{"formula": "monoclinic W2S3Se", "sg": "P2/m", "xc": "PET-OMat-S+D3(BJ) (machine-learned potential)", "relative energy E_rel (reference: Pmm2 ordering) [meV per atom]": -2.298}